At the PBE0@PBE level, a two-dimensional crystal of BiInSe2Te (+1% biaxial strain in its plane) shows a calculated smallest direct gap of 2.380 eV.
At the PW91 level, SiCO4 (space group C2) shows a calculated smallest direct gap of 4.752 eV.
At the HSE06@PBE level, KYS2 (space group R-3m) shows a calculated smallest direct gap of 4.197 eV.
At the DFT-LDA level, SbAl5PAs5 (space group Cm) (remark: doubtful: the gap is so narrow that the bands may be crossed or inverted) shows a calculated smallest direct gap of 0.771 eV.
At the MS2 level, In3P2Sb (space group Imm2) (remark: doubtful: the gap is so narrow that the bands may be crossed or inverted) shows a calculated smallest direct gap of 0.073 eV.
According to PBE0@PBE, KLaHf2O6 (space group Amm2) (at 2 GPa) has a calculated smallest direct gap of 6.370 eV.
At the LAK level, ordered Si0.5Ge2.5N4 (space group Pm) (+0.8% biaxial strain in the (001) plane) shows a calculated smallest direct gap of 3.284 eV.
According to DFT (PBEsol), InAl5Sb6 (space group C222) (+3.6% uniaxial strain along [100]) has a calculated smallest direct gap of 0.945 eV.